Simulation summary

With r²SCAN, we obtain for Nb8N9 in I-4m2 a net spin moment of 0.00 μB/atom.
Calculations on BaScZr2N4 in R-3m with r²SCAN yield a net spin moment of 0.00 μB/atom.
Calculations on In2Hf3S6 in P-31m with r²SCAN yield a net spin moment of 0.00 μB/atom.
With r²SCAN, we obtain for Sc2MoC2Cl in P-3m1 a net spin moment of 0.00 μB/atom.
Calculations on Cs2La2AsS2 in R-3m with r2SCAN+rVV10 yield a net spin moment of 0.00 μB/atom.
With r²SCAN, we obtain for Ti15O14N7 in P-3 a net spin moment of 0.00 μB/atom.
Calculations on Ni7Pt4Zn2In3N2 in P4/mmm with r²SCAN yield a net spin moment of 0.00 μB/atom.
Calculations on BaLaPtSi3 in Cmme with r²SCAN yield a net spin moment of 0.00 μB/atom.
With revTPSS, we obtain for FeCoSi2 in P21 a net spin moment of 0.26 μB/atom.
Calculations on CaYScHfO6 in Pc with HSE06 yield a net spin moment of 0.00 μB/atom.
Calculations on CsNb2O5 in Pnma with r²SCAN yield a net spin moment of 0.00 μB/atom.
With HSE06+D3, we obtain for Cs2LiCuTe2 in Pccm a net spin moment of 0.00 μB/atom.